First-principles data

With CAM-B3LYP, we obtain for O6PbRuTe (No. 149) (at a pressure of 5 GPa) a maximum local spin moment of 1.325 Bohr magnetons.